Within PBEsol, InAl₅Sb₆ in Pm is found to have a computed widest gap near the Fermi level of 0.980 eV and a computed gap between filled and empty levels of 0.980 eV. Within r²SCAN, a Sn dopant on a P site in Be₂GeSiP₄ in I-4 (sublattice concentration 1/16) is found to have a substitution energy of 2.51 eV. A (010) film of CaNiAl (about 8 Å thick (on the ordered crystal's own axes), with Co for the outermost Ni) was studied in r²SCAN (remark: doubtful: the result may owe much to the strain of another method's geometry), where its work function equals 2.91 eV. Within r²SCAN, a (10-10) film of CaZnPb (about 12 Å thick, with Hg for the outermost Zn) is found to have a density of states within about 0.2 eV of the Fermi level of 0.469 states/eV per atom. Within r²SCAN+SOC, a Pt₂PdGe₄(11-20) slab in R-3m (t_film = 7.9 Å) is found to have a density of states within about 0.2 eV of the Fermi level of 0.387 states/eV per atom. Within LDA, a neutral Cr-site vacancy in Nb₃Cr in Fm-3m (32-atom supercell, Nb-rich conditions) (remark: doubtful: it includes the strain energy of another functional's geometry) is found to have a defect formation energy of 3.20 eV. Within HSE06, a BaNiO₂(100) slab in Cmcm (t_film = 14.1 Å) (remark: doubtful: it includes the strain energy of another functional's geometry) is found to have a surface energy of 1.29 J/m². Within MS-PBEl, a neutral Pd-site vacancy in CrPdAu₂ in P4/mmm (cell size N_atoms = 32) is found to have a density of states within about 0.4 eV of the Fermi level of 0.613 states/eV per atom, a spin polarisation near the Fermi level of 76.24 %, a net spin moment of the cell of 33.49 μB and a largest spin moment on one atom of 3.717 μB. LaY₃Bi₂AsTe in C2/m was studied in r²SCAN, where its volume equals 30.6 Å³ per atom. Within r²SCAN+rVV10, a neutral O vacancy in Ag2CrO2 in P-3m1 (35-atom cell, from the pure elements) (remark: doubtful: it includes the strain energy of another functional's geometry) is found to have a defect formation energy of 4.48 eV. Within PET-OMat-S (machine-learned potential), ZnAlPS in Cm is found to have a shear modulus (Hill average) of 41.22 GPa, a Young's modulus (Hill average) of 104.3 GPa, a Poisson's ratio (Hill average) of 0.265, a longitudinal speed of sound in a polycrystal of 6.404 km/s, a transverse speed of sound in a polycrystal of 3.622 km/s and an elastic Debye temperature of 437.9 K. Within HSE06, TlCdBr3 in Pnma is found to have a computed smallest direct gap of 3.858 eV.